HSE06 hybrid DFT gives O_i in an m-HfO$_{2}$(010) stack between TiN(001) electrodes with 7.5 O/nm² in excess (2.4 Å inside the electrode from interface 1, 9.4×10¹³ per cm²) (remark: one site in one model; the defect moves or rebonds away from this site; includes a wider rearrangement of the stack; only its sign was checked against measurements) a change in the barrier to electrons at the gate electrode (positive when the effective work function goes up) of 0.02 eV.